{"compound": "C26H20B2F8N8Pd", "space_group": "P-1", "method": "DFT (r2SCAN)", "r²SCAN bandgap excluding SOC [eV]": 2.87}